Relaxed structures from a DFT study of these cases:
- H2 adsorbed on a full inhibitor layer of ethanol (bound by EtOH + OH* → C2H5O* + H2O; 3.4 per nm²) on amorphous WO3 with 4.1 OH per nm² (a model of tungsten's native oxide)
- the reaction C2H5O* + H2 → EtOH + H* at a full inhibitor layer of ethanol (bound by EtOH + OH* → C2H5O* + H2O; 3.4 per nm²) on amorphous WO3 with 4.1 OH per nm² (a model of tungsten's native oxide)

They can include metastable forms and reference structures, such as a clean host or a free molecule. Learned potentials proposed many of the starting structures, and made any amorphous part.

A slab (C10H28O75W24), relaxed in r2SCAN+rVV10 with the first 41 atoms held:
137
Lattice="13 0 0 -6.5 11.2583 0 0 0 30" pbc="T T F"
O 9.265 6.312 6
O 4.03 7.802 6.834
O 5.083 1.396 6.901
O 6.802 7.093 6.995
W 8.525 6.497 7.505
O 9.619 2.319 7.848
W 5.19 7.299 7.954
O -4.59 11.031 8.09
O 8.461 4.839 8.161
O -3.351 7.589 8.39
W 5.209 1.922 8.495
O -0.436 8.037 8.541
O 4.078 3.421 8.591
O 6.772 2.964 8.651
O 0 2.267 8.779
O 4.562 5.848 8.786
O 1.914 5.646 9.039
W 8.707 3.062 9.056
O 5.324 8.605 9.173
O 6.236 0.538 9.312
O -2.498 9.727 9.434
O 3.776 1.086 9.534
O 7.17 6.813 9.628
W -1.751 8.041 9.59
W 3.143 4.679 9.686
W -3.952 10.958 9.659
O -5.116 9.355 10.006
O -2.032 6.262 10.066
O 8.383 1.628 10.191
O 9.856 3.882 10.182
O 2.038 3.284 10.321
W 0.402 2.379 10.408
O 1.269 0.734 10.642
W 6.707 8.163 10.662
O -0.513 4.042 10.75
W 7.045 0.512 11.014
O 11.819 1.503 11.228
O 2.555 7.682 11.188
O 1.342 10.29 11.179
O 3.686 5.254 11.291
O -0.996 8.367 11.286
O 5.692 9.826 11.311
W -1.933 4.943 11.447
O 5.274 7.292 11.631
O 5.363 0.163 11.73
O -3.504 10.38 11.769
O 9.249 5.745 11.977
O 7.754 7.894 12.195
W 5.126 11.23 12.214
W 3.582 7.037 12.363
O 7.222 1.648 12.526
O -0.996 6.1 12.463
O 3.209 1.679 12.607
O 3.473 10.962 12.686
O 10.604 3.752 12.789
W 3.877 0.151 12.927
O 0.6 2.793 12.88
W -0.701 8.134 13.185
W 8.757 6.783 13.343
O 1.037 8.675 13.265
O -2.711 7.677 13.415
O 2.292 6.034 13.466
O 3.607 8.419 13.58
O -1.352 9.666 13.668
O 6.114 11.213 13.673
O 7.182 5.876 13.921
O 4.58 5.787 13.991
O 5.257 0.91 14.221
W 6.785 1.845 14.374
O 8.621 2.798 14.442
O 6.105 3.469 14.357
W 2.34 9.729 14.391
O 1.412 11.247 14.377
O -3.725 10.865 14.497
W 0.687 3.216 14.559
O 9.586 5.412 14.571
O 10.931 1.755 14.725
O 2.574 3.48 14.704
W 10.135 3.668 14.696
O -0.927 4.057 14.806
O -0.544 7.309 14.903
O 8.218 8.138 14.878
W 3.043 5.288 15.041
W 6.064 5.425 15.331
O 3.938 10.415 15.309
H 0.455 5.764 15.422
O 0.421 1.749 15.526
O 1.086 5.026 15.58
W -4.657 9.765 15.597
W 11.728 0.42 15.656
O 1.728 9.004 15.798
H -2.248 6.968 16
C -1.368 7.617 16.042
H -1.703 8.653 15.952
O 4.437 4.608 16.09
O 6.703 10.398 16.073
O 6.998 1.657 16.204
O 2.954 6.693 16.226
O 5.951 6.912 16.159
O 7.209 4.603 16.536
H 3.492 1.841 16.625
O 10.193 3.636 16.563
H -0.227 10.424 16.752
H 8.462 0.387 16.872
O -3.764 9.592 17.041
C 7.529 0.838 17.225
H 3.209 1.416 17.168
O 11.374 0.829 17.272
H -0.923 3.292 17.283
C -0.597 7.433 17.327
H -0.238 6.409 17.442
H 0.26 8.102 17.354
H 9.323 5.93 17.493
H 4.513 8.423 17.498
C -1.818 3.854 17.562
H -1.568 4.918 17.552
C 3.111 6.805 17.641
C 0.016 11.043 17.615
H 7.902 6.973 17.663
H 2.85 8.943 17.825
C 7.503 4.868 17.907
H 3.836 6.035 17.932
H 5.6 0.246 17.985
C 8.396 6.081 18.046
C 3.596 8.181 18.034
H 7.771 1.495 18.066
H 2.146 6.569 18.101
H -1.259 7.663 18.166
H 7.98 3.967 18.295
H 6.554 5.014 18.434
H 0.431 10.402 18.395
H 10.376 2.381 18.895
C 10.7 3.42 18.925
H 8.635 6.248 19.098
H 3.809 8.178 19.105
H 9.889 4.051 19.286
H -1.472 3.497 19.632

A slab (C10H28O75W24), relaxed in r2SCAN+rVV10 with the first 41 atoms held:
137
Lattice="13 0 0 -6.5 11.2583 0 0 0 30" pbc="T T F"
O 9.265 6.312 6
O 4.03 7.802 6.834
O 5.083 1.396 6.901
O 6.802 7.093 6.995
W 8.525 6.497 7.505
O 9.619 2.319 7.848
W 5.19 7.299 7.954
O -4.59 11.031 8.09
O 8.461 4.839 8.161
O -3.351 7.589 8.39
W 5.209 1.922 8.495
O -0.436 8.037 8.541
O 4.078 3.421 8.591
O 6.772 2.964 8.651
O 0 2.267 8.779
O 4.562 5.848 8.786
O 1.914 5.646 9.039
W 8.707 3.062 9.056
O 5.324 8.605 9.173
O 6.236 0.538 9.312
O -2.498 9.727 9.434
O 3.776 1.086 9.534
O 7.17 6.813 9.628
W -1.751 8.041 9.59
W 3.143 4.679 9.686
W -3.952 10.958 9.659
O -5.116 9.355 10.006
O -2.032 6.262 10.066
O 8.383 1.628 10.191
O 9.856 3.882 10.182
O 2.038 3.284 10.321
W 0.402 2.379 10.408
O 1.269 0.734 10.642
W 6.707 8.163 10.662
O -0.513 4.042 10.75
W 7.045 0.512 11.014
O 11.819 1.503 11.228
O 2.555 7.682 11.188
O 1.342 10.29 11.179
O 3.686 5.254 11.291
O -0.996 8.367 11.286
O 5.692 9.827 11.313
W -1.933 4.942 11.448
O 5.276 7.292 11.633
O 5.363 0.161 11.732
O -3.505 10.382 11.773
O 9.249 5.745 11.976
O 7.757 7.896 12.193
W 5.126 11.23 12.215
W 3.582 7.039 12.364
O 7.222 1.647 12.524
O -0.995 6.098 12.461
O 3.211 1.682 12.605
O 3.473 10.963 12.689
O 10.603 3.751 12.79
W 3.878 0.154 12.928
O 0.601 2.797 12.883
W -0.701 8.136 13.184
W 8.756 6.784 13.341
O 1.035 8.679 13.267
O -2.708 7.673 13.416
O 2.295 6.033 13.463
O 3.605 8.42 13.581
O -1.356 9.664 13.675
O 6.113 11.218 13.674
O 7.179 5.882 13.918
O 4.579 5.791 13.994
O 5.262 0.911 14.217
O 6.106 3.475 14.347
W 6.786 1.853 14.372
O 8.619 2.796 14.442
W 2.341 9.732 14.395
O 1.412 11.248 14.382
O -3.725 10.876 14.502
W 0.686 3.219 14.561
O 9.58 5.41 14.569
O 10.927 1.755 14.731
O 2.574 3.477 14.72
W 10.134 3.668 14.697
O -0.932 4.052 14.81
O -0.534 7.294 14.895
O 8.22 8.142 14.873
W 3.042 5.287 15.042
W 6.065 5.431 15.332
O 3.939 10.414 15.312
H 0.453 5.785 15.367
O 0.418 1.752 15.529
O 1.077 5.043 15.546
W -4.657 9.768 15.595
W 11.727 0.421 15.66
O 1.728 9.006 15.801
H -2.219 6.869 15.992
C -1.369 7.556 16.037
H -1.752 8.576 15.958
O 4.442 4.61 16.09
O 6.704 10.399 16.074
O 6.982 1.661 16.206
O 2.951 6.687 16.232
O 5.953 6.919 16.16
O 7.21 4.601 16.529
H -0.434 10.426 16.504
O 10.187 3.642 16.564
H 8.27 0.254 16.953
O -3.761 9.592 17.037
C 7.33 0.745 17.224
O 11.376 0.827 17.277
H -0.934 3.28 17.285
C -0.585 7.396 17.318
H 0.249 8.094 17.34
H -0.19 6.384 17.426
C -0.285 11.001 17.418
H 9.302 5.943 17.521
H 4.511 8.422 17.49
C -1.824 3.85 17.565
H -1.564 4.912 17.56
C 3.117 6.798 17.646
H 5.281 0.244 17.672
H 7.859 6.951 17.714
H 2.602 3.356 17.772
H 2.849 8.935 17.84
C 7.504 4.833 17.905
H 3.846 6.03 17.931
H 1.912 3.506 18.007
C 3.602 8.174 18.036
H 7.504 1.332 18.131
C 8.371 6.06 18.075
H 2.157 6.558 18.113
H -1.249 7.6 18.162
H -0.028 10.311 18.224
H 8.001 3.931 18.265
H 6.553 4.943 18.438
H 10.343 2.383 18.89
C 10.689 3.415 18.927
H 8.605 6.207 19.132
H 3.828 8.168 19.105
H 9.894 4.061 19.295
H -1.479 3.469 19.632

A slab (C10H26O75W24), relaxed in r2SCAN+rVV10 with the first 41 atoms held:
135
Lattice="13 0 0 -6.5 11.2583 0 0 0 30" pbc="T T F"
O 9.265 6.312 6
O 4.03 7.802 6.834
O 5.083 1.396 6.901
O 6.802 7.093 6.995
W 8.525 6.497 7.505
O 9.619 2.319 7.848
W 5.19 7.299 7.954
O -4.59 11.031 8.09
O 8.461 4.839 8.161
O -3.351 7.589 8.39
W 5.209 1.922 8.495
O -0.436 8.037 8.541
O 4.078 3.421 8.591
O 6.772 2.964 8.651
O 0 2.267 8.779
O 4.562 5.848 8.786
O 1.914 5.646 9.039
W 8.707 3.062 9.056
O 5.324 8.605 9.173
O 6.236 0.538 9.312
O -2.498 9.727 9.434
O 3.776 1.086 9.534
O 7.17 6.813 9.628
W -1.751 8.041 9.59
W 3.143 4.679 9.686
W -3.952 10.958 9.659
O -5.116 9.355 10.006
O -2.032 6.262 10.066
O 8.383 1.628 10.191
O 9.856 3.882 10.182
O 2.038 3.284 10.321
W 0.402 2.379 10.408
O 1.269 0.734 10.642
W 6.707 8.163 10.662
O -0.513 4.042 10.75
W 7.045 0.512 11.014
O 11.819 1.503 11.228
O 2.555 7.682 11.188
O 1.342 10.29 11.179
O 3.686 5.254 11.291
O -0.996 8.367 11.286
O 5.692 9.827 11.312
W -1.933 4.943 11.447
O 5.274 7.293 11.633
O 5.364 0.161 11.732
O -3.504 10.383 11.772
O 9.248 5.745 11.975
O 7.756 7.896 12.193
W 5.126 11.23 12.214
W 3.582 7.038 12.364
O 7.221 1.649 12.522
O -0.996 6.099 12.461
O 3.212 1.683 12.605
O 3.473 10.964 12.688
O 10.602 3.751 12.789
W 3.878 0.155 12.928
O 0.603 2.794 12.882
W -0.701 8.136 13.185
W 8.757 6.784 13.341
O 1.034 8.679 13.268
O -2.708 7.673 13.416
O 2.293 6.032 13.465
O 3.603 8.42 13.582
O -1.357 9.664 13.676
O 6.112 11.217 13.674
O 7.18 5.884 13.918
O 4.58 5.792 13.993
O 5.263 0.914 14.215
O 6.106 3.478 14.346
W 6.787 1.857 14.371
O 8.62 2.798 14.443
W 2.339 9.733 14.396
O 1.412 11.251 14.38
O -3.725 10.878 14.503
W 0.688 3.218 14.56
O 9.581 5.411 14.568
O 10.929 1.757 14.73
O 2.575 3.478 14.716
W 10.136 3.669 14.697
O -0.928 4.056 14.806
O -0.535 7.296 14.896
O 8.22 8.143 14.872
W 3.043 5.288 15.043
W 6.065 5.433 15.332
O 3.937 10.415 15.312
H 0.457 5.774 15.397
O 0.42 1.752 15.529
O 1.083 5.033 15.569
W -4.657 9.769 15.595
W 11.727 0.421 15.659
O 1.723 9.011 15.803
H -2.217 6.857 15.992
C -1.374 7.552 16.036
H -1.766 8.568 15.954
O 4.44 4.614 16.092
O 6.703 10.399 16.073
O 6.978 1.662 16.204
O 2.952 6.694 16.227
O 5.954 6.921 16.159
O 7.209 4.603 16.529
H -0.482 10.433 16.474
O 10.192 3.646 16.563
H 8.226 0.23 16.972
O -3.763 9.593 17.037
C 7.288 0.735 17.225
O 11.376 0.827 17.276
H -0.931 3.276 17.287
C -0.591 7.402 17.319
H 0.238 8.107 17.341
H -0.188 6.394 17.432
C -0.348 11.01 17.39
H 9.307 5.942 17.512
H 4.506 8.44 17.472
H 5.219 0.27 17.615
C -1.82 3.847 17.568
H -1.558 4.909 17.566
C 3.122 6.81 17.641
H 7.868 6.954 17.711
H 2.846 8.946 17.837
C 7.508 4.836 17.904
H 3.854 6.045 17.926
C 3.603 8.189 18.027
H 7.452 1.316 18.138
C 8.378 6.061 18.07
H 2.163 6.57 18.111
H -1.258 7.602 18.161
H -0.125 10.32 18.206
H 8.003 3.933 18.264
H 6.559 4.95 18.439
H 10.328 2.381 18.881
C 10.687 3.408 18.926
H 8.618 6.207 19.126
H 3.84 8.185 19.093
H 9.899 4.061 19.298
H -1.481 3.446 19.631

A slab (C8H22O74W24), relaxed in r2SCAN+rVV10 with the first 41 atoms held:
128
Lattice="13 0 0 -6.5 11.2583 0 0 0 30" pbc="T T F"
O 9.265 6.312 6
O 4.03 7.802 6.834
O 5.083 1.396 6.901
O 6.802 7.093 6.995
W 8.525 6.497 7.505
O 9.619 2.319 7.848
W 5.19 7.299 7.954
O -4.59 11.031 8.09
O 8.461 4.839 8.161
O -3.351 7.589 8.39
W 5.209 1.922 8.495
O -0.436 8.037 8.541
O 4.078 3.421 8.591
O 6.772 2.964 8.651
O 0 2.267 8.779
O 4.562 5.848 8.786
O 1.914 5.646 9.039
W 8.707 3.062 9.056
O 5.324 8.605 9.173
O 6.236 0.538 9.312
O -2.498 9.727 9.434
O 3.776 1.086 9.534
O 7.17 6.813 9.628
W -1.751 8.041 9.59
W 3.143 4.679 9.686
W -3.952 10.958 9.659
O -5.116 9.355 10.006
O -2.032 6.262 10.066
O 8.383 1.628 10.191
O 9.856 3.882 10.182
O 2.038 3.284 10.321
W 0.402 2.379 10.408
O 1.269 0.734 10.642
W 6.707 8.163 10.662
O -0.513 4.042 10.75
W 7.045 0.512 11.014
O 11.819 1.503 11.228
O 2.555 7.682 11.188
O 1.342 10.29 11.179
O 3.686 5.254 11.291
O -0.996 8.367 11.286
O 5.686 9.818 11.325
W -1.933 4.941 11.452
O 5.277 7.277 11.613
O 5.359 0.162 11.727
O -3.508 10.381 11.774
O 9.248 5.744 11.977
O 7.749 7.887 12.195
W 5.111 11.23 12.214
W 3.594 7.038 12.347
O 7.217 1.624 12.549
O -0.992 6.097 12.46
O 3.216 1.688 12.591
O 3.461 10.963 12.698
O 10.606 3.755 12.804
W 3.877 0.159 12.923
O 0.569 2.789 12.904
W -0.695 8.136 13.187
W 8.767 6.787 13.343
O 1.045 8.66 13.277
O 2.308 5.963 13.4
O -2.703 7.677 13.403
O 3.614 8.4 13.574
O -1.349 9.666 13.675
O 6.092 11.235 13.673
O 7.191 5.878 13.941
O 4.602 5.796 13.968
O 5.249 0.911 14.225
W 6.764 1.867 14.398
O 8.588 2.813 14.435
O 6.057 3.478 14.416
W 2.35 9.696 14.422
O 1.387 11.19 14.449
O -3.734 10.889 14.496
W 0.641 3.186 14.59
O 9.58 5.417 14.57
W 10.112 3.666 14.711
O 10.893 1.755 14.769
O 2.536 3.36 14.787
O -0.955 4.048 14.859
W 3.061 5.168 14.923
O -0.54 7.288 14.89
O 8.237 8.149 14.863
O 3.947 10.396 15.304
W 6.054 5.532 15.352
H 0.495 5.756 15.379
O 1.104 4.998 15.518
O 0.374 1.725 15.565
W -4.658 9.776 15.591
W 11.71 0.411 15.682
O 1.835 8.88 15.823
H 2.69 6.51 15.89
H -2.218 6.859 15.994
C -1.361 7.536 16.046
H -1.733 8.562 15.989
O 5.978 7.051 16.107
O 6.7 10.397 16.067
O 6.972 1.665 16.226
O 4.373 4.817 16.161
H -0.279 10.337 16.453
O 10.127 3.654 16.575
O 7.137 4.676 16.579
H 8.297 0.315 17.021
O -3.759 9.607 17.031
C 7.315 0.744 17.247
O 11.341 0.79 17.301
H -1.017 3.271 17.339
C -0.565 7.336 17.313
H 0.282 8.018 17.346
H -0.183 6.317 17.398
C -0.248 10.936 17.363
H 5.27 0.123 17.526
C -1.919 3.822 17.617
H 9.255 5.966 17.561
H -1.666 4.884 17.668
H 7.846 7.017 17.785
C 7.43 4.906 17.959
C 8.333 6.105 18.128
H 7.404 1.324 18.17
H -1.216 7.531 18.168
H -0.017 10.276 18.202
H 7.894 3.988 18.322
H 6.478 5.047 18.481
H 10.186 2.302 18.839
C 10.55 3.323 18.94
H 8.585 6.233 19.183
H 9.758 3.964 19.324
H -1.636 3.32 19.668
